{"formula": "BiNi₅Sc₁₂", "sg": "Immm", "xc": "r²SCAN", "net spin magnetic moment including spin–orbit interaction [μB per formula unit]": 1.60}
{"formula": "Ag₄BiF₈", "sg": "R-3m", "xc": "r²SCAN", "net spin magnetic moment including spin–orbit interaction [μB per formula unit]": 0.98}
{"formula": "Sc2PdSn2", "sg": "C2/m", "xc": "r²SCAN", "net spin magnetic moment including spin–orbit interaction [μB per formula unit]": 0.33}
{"formula": "PtSnTa₆", "sg": "Pm-3", "xc": "r²SCAN", "net spin magnetic moment including spin–orbit interaction [μB per formula unit]": 0.00}